{"compound": "SrSnGe", "space_group": "P-6m2", "method": "GGA-PBEsol", "atomic volume [Å³/atom]": 29}